Crystal & Symmetry & Case & observed & Theory & Remark & Result \\
\hline
Ga2 Se1 Te2 & R3m & on the lattice of Sb2SeTe2 & - & rev-vdW-DF2 & - & mean distance to the nearest neighbour 2.818 Å; mean distance from the Ga site to its 6 nearest neighbours 2.927 Å \\
tin selenide (SnSe) & - & two-dimensional crystal & - & PBEsol & - & mean distance to the nearest neighbour 2.686 Å; height between the outermost atoms 2.696 Å; lattice constant a 4.224 Å; lattice constant b 4.233 Å; mean distance from the Sn site to its 3 nearest neighbours 2.871 Å \\
vanadium molybdenum oxide (VMoO5) & P4/n & +3.6% shear strain between [001] and [110] & - & r2SCAN & - & mean distance to the nearest neighbour 1.724 Å; shortest distance from Mo to its first shell of neighbours 1.768 Å; longest distance from Mo to its first shell of neighbours 1.769 Å \\
MnFePd3Ni3 & P4mm & -1.5% biaxial strain in the (001) plane, other dimensions held & - & PBEsol & - & mean distance to the nearest neighbour 2.494 Å; shortest distance from Ni to its first shell of neighbours 2.409 Å; longest distance from Ni to its first shell of neighbours 2.595 Å \\
europium zinc germanide (EuZn2Ge2) & P4/nmm & +3% shear strain between [110] and [001] & - & PBE & - & mean distance to the nearest neighbour 2.673 Å; shortest distance from Eu to its first shell of neighbours 3.299 Å; longest distance from Eu to its first shell of neighbours 3.491 Å \\
Ge1 O2 & P41212 & - & a = 4.99, c = 7.06 Å (α-cristobalite type) & LDA & doubtful & mean distance to the nearest neighbour 1.746 Å; lattice constant a 4.829 Å \\
Se1 Te3 Zr2 & Pm & on the lattice of Mo2SeTe3 & - & r2SCAN+D3(BJ) & - & mean distance to the nearest neighbour 2.728 Å; mean distance from the Zr site to its 8 nearest neighbours 2.950 Å \\
Ag & Fm-3m & - & - & PBEsol & doubtful & mean distance to the nearest neighbour 2.864 Å; mean distance from the Ag site to its 12 nearest neighbours 2.864 Å \\
Mg2 Pb3 S4 Se1 & Imm2 & +0.75% shear strain between [001] and [100] & - & PBEsol & - & mean distance to the nearest neighbour 2.732 Å; shortest distance from S to its first shell of neighbours 2.572 Å; longest distance from S to its first shell of neighbours 2.903 Å \\
B1 P1 & - & two-dimensional crystal & - & PBE & - & mean distance to the nearest neighbour 1.855 Å; height between the outermost atoms 0.000 Å; lattice constant a 3.212 Å; mean distance from the P site to its 3 nearest neighbours 1.855 Å \\
calcium magnesium tantalum nitride (CaMgTa2N4) & I-4m2 & -2.25% biaxial strain in the (001) plane, other dimensions held & - & PBE & - & mean distance to the nearest neighbour 2.172 Å; shortest distance from Mg to its first shell of neighbours 2.172 Å; longest distance from Mg to its first shell of neighbours 2.301 Å \\
C1 Si1 Sn2 & Pmm2 & on the lattice of Ge2SiC & - & PBE & - & mean distance to the nearest neighbour 2.039 Å; mean distance from the Sn site to its first shell of neighbours 2.382 Å \\